According to MACE-MPA-0 (machine-learned potential), monoclinic PtAgAu<sub>2</sub> (space group P2/m, no. 10) has a shear modulus (VRH average) of 34.53 GPa, a Young's modulus E in the Hill approximation of 95.84 GPa, a ν<sub>H</sub> of 0.388, a longitudinal acoustic velocity (polycrystalline average) of 3.351 km/s, a transverse sound velocity v<sub>t</sub> of the polycrystalline aggregate of 1.436 km/s and a Debye temperature from elastic constants of 186.9 K.